Simulation summary

With r2SCAN, we obtain for MoPt2-type VPt₂ a volumetric mass density of 16.79 g/cm³, a decomposition energy (negative if stable) of -40 meV per atom, an atomization energy per atom of 5.96 eV per atom and a density of states at the Fermi level of 0.55 per eV per atom.
Calculations on Rb4PdS (I41/amd) with r²SCAN+rVV10 yield a formation enthalpy of -0.53 eV per atom.
With r²SCAN+rVV10, we obtain for La₂AsO₄(N₃) (#12) a volumetric mass density of 4.51 g/cm³, a decomposition energy (negative if stable) of 109 meV per atom and an atomization energy per atom of 5.79 eV per atom.
Calculations on Sr3Pd3GeP2 (P-62m) with r2SCAN yield a formation enthalpy of -0.99 eV per atom.
Calculations on MgSn₃Te₄ (#139) with vdW-DF3-opt2 yield a formation enthalpy of -0.42 eV per atom.
With r2SCAN, we obtain for NaAu (Pm-3m) a volumetric mass density of 8.79 g/cm³, a decomposition energy (negative if stable) of 79 meV per atom, an atomization energy per atom of 2.52 eV per atom and a density of states at the Fermi level of 0.17 per eV per atom.
Calculations on MgSb₂Po₂I₄ (#156) with HSE06+D3 yield a formation enthalpy of -0.52 eV per atom.
Calculations on MgZnO₂ (#166) with HSE06 yield a calculated band gap of 4.47 eV. In experiments on Mg0.5Zn0.5O (alloy), the band gap is 4.5 eV (film, metastable solid solution).